DFT (PBEsol) predicts that orthorhombic AgInTeSe (Pmm2) has a bulk modulus of 49 GPa.